Compound  Space group  Functional  Remark  CBM effective mass [m_0]
LaSbAs2O8  I-4, #82  PBEsol  -  0.70
Ca2Cu4Se3S  Cm, #8  r2SCAN  -  0.17
hafnium germanate (HfGeO4)  P-421m, #113  BLYP  -  0.39
CdZn4Te4S  I-4  TASK  -  0.15
MgHg3S4  I-42m, #121  r2SCAN  -  0.10
CsRb2KS2  P-4m2  r2SCAN  -  0.36
Cs2SnCl3I  I4mm, #107  LDA  -  0.26
Ga5P2Sb3  I-4m2, #119  TASK  -  0.09
Ba2CdWO6  I4/m, #87  PBEsol  -  1.92
CsRb2TeF  P4/mmm, #123  PBEsol  -  0.25
GdMoN3  Cmcm  mBEEF  doubtful  0.87
PbHg2ZnS4  R3m, #160  r2SCAN+rVV10  -  0.16
Li2LaBiTe4  P2/m  PBEsol  -  0.26
Cs2NaAuO  P4/mmm, #123  PBEsol+D3  -  0.24
In5GaSe3S3  P3m1  LDA  -  0.09
NaLiZnSe2  P3m1, #156  TASK  -  0.22
K5H4I  Immm, #71  r2SCAN  doubtful  0.71
CdZn5SSe5  Cm, #8  LDA  -  0.09
AlInSi2O7  C2, #5  PBEsol  -  0.43
Hf2SnS2Se4  P3m1  r2SCAN+D3(BJ)  -  0.46
In4P3Sb  I-42m, #121  r2SCAN  -  0.05
YAgSe2  P-421m, #113  PBEsol  -  0.32
Sr3CaS2O2  Cmmm, #65  AM05  -  0.42
calcium disulphide (CaS2)  I4/mcm, #140  LDA  -  0.58